Computed values

rMS-RPBEl gives NaLiTe(100) (P4/nmm) (6.7 Å film) an electron affinity of 2.37 eV.
GAM predicts that BaMg₂S₃(010) (Immm) (10.3 Å film) has an electron affinity of 2.55 eV.
HSE predicts that KAs(001) (P2₁2₁2₁) (11.5 Å film) has an electron affinity of 0.89 eV.
MVS predicts that Y₂CN₂O₂(11-20) (P-3m1) (7.4 Å film) has an electron affinity of 0.92 eV.
HISS+SOC gives Li₄CuNBr₂(100) (Immm) (7.3 Å film) an electron affinity of 2.33 eV.
r²SCAN gives Cs₂PdS₂(010) (Immm) (11.0 Å film) an electron affinity of 3.16 eV.
rev-vdW-DF2 predicts that an atomically thin sheet of Hf₃TiSe₈ (R-3m) (1 layer) has an electron affinity of 5.41 eV.
r²SCAN gives Li₂TiO₃(010) (C2/c) (12.8 Å film) an electron affinity of 4.32 eV.